Simulation summary

r2SCAN meta-GGA gives a vacancy on the Ti sublattice (V<sub>Ti</sub>) in anatase TiO<sub>2</sub> (spin state with total moment 1 μB for defect charge -1 and 0 μB for defect charge -2, metastable form of the defect at charge -2) (remark: one charge is never the lowest (negative U); this method missed its lab check) an E(2-/-) - E<sub>VBM</sub> of 1.50 eV and an E<sub>CBM</sub> - E(2-/-) of 1.02 eV. r2SCAN meta-GGA predicts that Sb on Si's site in Si2N2O (Cmc21) (net spin 1 μB at charge -2 and 0 μB at charge -3, in a metastable form at charge -3) (remark: one charge is never the lowest (negative U); the same atoms are lower as another defect; this method missed its lab check) has an E(3-/2-) - E<sub>VBM</sub> of 4.94 eV and an E<sub>CBM</sub> - E(3-/2-) of 0.69 eV. DD-RSH-CAM gives an Au dopant on a Sc site (Au<sub>Sc</sub>) in monoclinic ScAl<sub>7</sub>N<sub>8</sub> (Cm) (alloy with an ordered atomic arrangement) (remark: spin-orbit coupling matters here, and is left out; less sure for a partly filled d or f shell) an E(0/+) - E<sub>VBM</sub> of 2.02 eV, an E<sub>CBM</sub> - E(0/+) of 3.99 eV, an E(-/0) - E<sub>VBM</sub> of 2.76 eV, an E<sub>CBM</sub> - E(-/0) of 3.25 eV, an E(2-/-) - E<sub>VBM</sub> of 3.34 eV and an E<sub>CBM</sub> - E(2-/-) of 2.67 eV. r2SCAN meta-GGA gives antisite N on the B sublattice (N<sub>B</sub>) in zinc-blende BN (spin state with total moment 1 μB for defect charge -1 and 0 μB for defect charge -2, metastable form of the defect at charge -2) (remark: this method missed its lab check) an E(2-/-) - E<sub>VBM</sub> of 4.78 eV and an E<sub>CBM</sub> - E(2-/-) of 0.22 eV. r2SCAN with HSE06 band edges predicts that Ba on La's site in hexagonal La2O3 (P-3m1) (remark: r2SCAN misplaces the host's 4f levels; the host's gap may be too narrow; the carriers probably lie mostly on the host's atoms; this method missed its lab check) has an E(-/+) - E<sub>VBM</sub> of 0.96 eV and an E<sub>CBM</sub> - E(-/+) of 4.33 eV. DD-RSH-CAM predicts that interstitial B in Zn4SeS3 (P-43m) (an ordered alloy) (remark: a lower state may be missing; this method missed its lab check) has an E(+/3+) - E<sub>VBM</sub> of 1.61 eV, an E<sub>CBM</sub> - E(+/3+) of 2.10 eV, an E(0/+) - E<sub>VBM</sub> of 2.37 eV, an E<sub>CBM</sub> - E(0/+) of 1.34 eV, an E(-/0) - E<sub>VBM</sub> of 3.12 eV and an E<sub>CBM</sub> - E(-/0) of 0.59 eV. r2SCAN+rVV10 with HSE06 band edges predicts that a Ti interstitial (Ti<sub>i</sub>) in rhombohedral Bi<sub>2</sub>Se<sub>3</sub> (remark: a lower state may be missing; spin-orbit coupling matters here, and is left out; less sure for a partly filled d or f shell; a charge may not be stable; this method missed its lab check) has an E(3+/4+) - E<sub>VBM</sub> of 0.30 eV and an E<sub>CBM</sub> - E(3+/4+) of 0.51 eV. r2SCAN+rVV10 gives Si_int inside the layer in free-standing WSi<sub>2</sub>N<sub>4</sub> monolayer (remark: such values missed their lab check) an E(+/2+) - E<sub>VBM</sub> of -0.58 eV, an E<sub>CBM</sub> - E(+/2+) of 2.82 eV and a position of the +2/+1 defect transition level relative to E<sub>vac</sub> of -5.79 eV. r2SCAN+rVV10+SOC gives Se-substitutional As in freestanding ML 1T-HfSe<sub>2</sub> (remark: depends on the cell's size; one charge is never the lowest in HSE06 (negative U); such values missed their lab check) an E(0/+) - E<sub>VBM</sub> of -0.60 eV, an E<sub>CBM</sub> - E(0/+) of 1.38 eV and a position of the +1/0 defect transition level relative to E<sub>vac</sub> of -6.31 eV. r2SCAN+rVV10 gives the NO-on-Se defect in unsupported monolayer InSe (remark: such values missed their lab check) an E(+/2+) - E<sub>VBM</sub> of -0.87 eV, an E<sub>CBM</sub> - E(+/2+) of 2.94 eV, a position of the +2/+1 defect transition level relative to E<sub>vac</sub> of -7.14 eV, an E(0/+) - E<sub>VBM</sub> of 0.55 eV, an E<sub>CBM</sub> - E(0/+) of 1.52 eV and a position of the +1/0 defect transition level relative to E<sub>vac</sub> of -5.72 eV. DD-r2SCAN gives a vacancy on the C sublattice paired with a P dopant on a Si site (V<sub>C</sub>–P<sub>Si</sub>) in 4H-SiC (hexagonal Si site plus cubic (k) C site, M(q = 0) = 1 μ_B, M(q = -1) = 0 μ_B) an E(-/0) - E<sub>VBM</sub> of 2.59 eV and an E<sub>CBM</sub> - E(-/0) of 0.91 eV. DD-RSH-CAM + a hydrogenic model with r2SCAN's band mass predicts that an Er-for-Pb substitution in galena (lead monosulfide) (Fm-3m, cubic) (remark: spin-orbit coupling matters here, and is left out; this method missed its lab check; 4f levels left out) has an E(0/+) - E<sub>VBM</sub> of 0.59 eV and an E<sub>CBM</sub> - E(0/+) of 0.00 eV. DD-r2SCAN gives a Sn dopant on a Mg site (Sn<sub>Mg</sub>) in MgO (μ<sub>tot</sub>(q = +2) = 0 μB, μ<sub>tot</sub>(q = +1) = 1 μB) (remark: one charge is never the lowest (negative U)) an E(+/2+) - E<sub>VBM</sub> of 6.01 eV and an E<sub>CBM</sub> - E(+/2+) of 2.61 eV. r2SCAN meta-GGA predicts that a Tc dopant on a Si site (Tc<sub>Si</sub>) in beta-Si<sub>3</sub>N<sub>4</sub> (μ<sub>tot</sub>(q = +2) = 1 μB, μ<sub>tot</sub>(q = +1) = 2 μB) (remark: one charge would lose its carrier to a band; this method missed its lab check) has an E(+/2+) - E<sub>VBM</sub> of -0.13 eV and an E<sub>CBM</sub> - E(+/2+) of 5.12 eV. DD-RSH-CAM predicts that a Nb dopant on a B site (Nb<sub>B</sub>) in monoclinic Al<sub>7</sub>BN<sub>8</sub> (Cm) (alloy with an ordered atomic arrangement) (remark: less sure for a partly filled d or f shell) has an E(+/2+) - E<sub>VBM</sub> of 2.88 eV, an E<sub>CBM</sub> - E(+/2+) of 3.02 eV, an E(0/+) - E<sub>VBM</sub> of 3.56 eV and an E<sub>CBM</sub> - E(0/+) of 2.33 eV. DD-r2SCAN predicts that Na on Al's site in wurtzite AlN (P63mc) (net spin 2 μB at charge +2 and 3 μB at charge +1) (remark: the spin is unsure; may be a broken-symmetry spin state) has an E(+/2+) - E<sub>VBM</sub> of 0.65 eV and an E<sub>CBM</sub> - E(+/2+) of 6.00 eV. HSE06 hybrid DFT predicts that a Mg dopant on a Ga site paired with a Hf dopant on a Ga site (Mg<sub>Ga</sub>–Hf<sub>Ga</sub>) in beta-Ga<sub>2</sub>O<sub>3</sub> (most stable geometry for each charge state) (remark: not checked against measurements) has an E(0/+) - E<sub>VBM</sub> of 0.49 eV, a rate of change with pressure of E<sub>T</sub> − E<sub>V</sub> for the (+1/0) level of -8 meV/GPa and a d(E<sub>C</sub> − E<sub>T</sub>)/dp, +1/0 level of 54 meV/GPa. r2SCAN with HSE06 band edges gives Br on O's site in wurtzite BeO (P63mc) (remark: a charge may not be stable; the host's gap may be too narrow; the carriers probably lie mostly on the host's atoms; this method missed its lab check) an E(0/+) - E<sub>VBM</sub> of 8.38 eV, an E<sub>CBM</sub> - E(0/+) of 1.19 eV, an E(-/0) - E<sub>VBM</sub> of 8.47 eV and an E<sub>CBM</sub> - E(-/0) of 1.09 eV. r2SCAN with HSE06 band edges gives a Ru dopant on a Zr site (Ru<sub>Zr</sub>) in antiferroelectric PbZrO<sub>3</sub> (remark: less sure for a partly filled d or f shell; the host's gap is unsure) an E(4-/2-) - E<sub>VBM</sub> of 3.39 eV and an E<sub>CBM</sub> - E(4-/2-) of 0.46 eV. DD-RSH-CAM gives Au on Si's site in Si2CN4 (Aea2) (remark: spin-orbit coupling matters here, and is left out; less sure for a partly filled d or f shell) an E(2-/-) - E<sub>VBM</sub> of 3.38 eV, an E<sub>CBM</sub> - E(2-/-) of 4.08 eV, an E(3-/2-) - E<sub>VBM</sub> of 4.81 eV and an E<sub>CBM</sub> - E(3-/2-) of 2.65 eV. DD-RSH-CAM predicts that Zr on Mg's site in MgZnSe2 (P-4m2) (an ordered alloy) (remark: less sure for a partly filled d or f shell) has an E(+/2+) - E<sub>VBM</sub> of 1.88 eV, an E<sub>CBM</sub> - E(+/2+) of 1.87 eV, an E(0/+) - E<sub>VBM</sub> of 3.03 eV and an E<sub>CBM</sub> - E(0/+) of 0.72 eV. r2SCAN with HSE06 band edges predicts that a Co dopant on a Nb site (Co<sub>Nb</sub>) in ferroelectric LiNbO<sub>3</sub> (R3c) (remark: less sure for a partly filled d or f shell; a charge may not be stable; the host's gap is unsure; this method missed its lab check) has an E(0/+) - E<sub>VBM</sub> of 1.60 eV, an E<sub>CBM</sub> - E(0/+) of 3.43 eV, an E(-/0) - E<sub>VBM</sub> of 1.81 eV and an E<sub>CBM</sub> - E(-/0) of 3.22 eV. HSE06 hybrid DFT predicts that a Ru dopant on an Al site (Ru<sub>Al</sub>) in tetragonal InAlP<sub>2</sub> (P-4m2) (remark: less sure for a partly filled d or f shell; a charge may not be stable) has an E(2-/-) - E<sub>VBM</sub> of 2.11 eV and an E<sub>CBM</sub> - E(2-/-) of 0.15 eV. HSE06 hybrid DFT gives an O interstitial paired with a substitutional Zn atom (O<sub>i</sub>–Zn<sub>Si</sub>) in Si (μ<sub>tot</sub>(q = -1) = 1 μB, μ<sub>tot</sub>(q = -2) = 0 μB) (remark: the pair isn't bound at some charges) an E(2-/-) - E<sub>VBM</sub> of 0.97 eV and an E<sub>CBM</sub> - E(2-/-) of 0.17 eV.